Calculated properties

formula, system, functional, remark, energy relative to 0.5 perovskite SrTiO3 + 0.5 perovskite LaAlO3 [meV per formula unit]
perovskite SrTiO3/LaAlO3 (001) superlattice, "2:2 cation layers per repeat, no external stress", r²SCAN+rVV10, not checked against measurements, 43.3